compound	system	theory	remark	share of surface-reflected electrons that conserve k∥	share of reflected electrons that change band
fluorite PtAl2(110) under a thin melt-quenched TiN layer	overlayer of 45 atoms/nm², configurational average (n = 2), 148 Å² surface supercell	DFT-r2SCAN	not checked against measurements; a learned potential made the layer; so thin a layer can crystallize, which makes the result depend on the cell	0.29	0.53